DFT results

* Ca2ZrTiO6 (space group Pmm2): r2SCAN meta-GGA (remark: doubtful) electron band mass 1.10 mₑ
* trigonal Cu₂ScGaO₄ (space group P3̄m1, No. 164): DFT (PBE) electron band mass 0.48 mₑ
* alpha-Si₃N₄, -1.5% (112̄0) biaxial strain, out-of-plane dimension fixed: GFN1-xTB (tight binding) electron band mass 0.85 mₑ; vs experimental value: Si3N4 (amorphous): electron mass 0.5 m_e (film, approximate value)
* rhombohedral ordered Mg₀.₅Hg₀.₅S (space group R3m, No. 160): GLLB-SC electron band mass 0.16 mₑ
* hexagonal ordered Sn₀.₅Si₀.₅C (space group P6₃mc, No. 186): DFT (PBE) electron band mass 0.32 mₑ
* tetragonal Ba₂TiSnO₆ (space group P4/mmm, No. 123), under uniaxial strain of +2.4% in the [001] direction: r2SCAN meta-GGA (remark: doubtful) electron band mass 0.72 mₑ
* O3-LiCoO₂: BLYP electron band mass 1.52 mₑ
* tetragonal BaSrZr₂O₆ (space group P4/mmm, No. 123): DFT (PBE) electron band mass 0.48 mₑ
* trigonal InAl₂P₃ (space group P3m1, No. 156): DFT (PBE) electron band mass 0.36 mₑ
* monoclinic Al₂Ga₂P₃As (space group Pm, No. 6), at 0.5 GPa: DFT (PBEsol) (remark: doubtful) electron band mass 0.30 mₑ
* AlGaN2 (space group P3m1), -1.5% uniaxial strain along [1-100]: WC electron band mass 0.23 mₑ
* SnHfSi2O8 (space group Pmmm): mBJ electron band mass 0.39 mₑ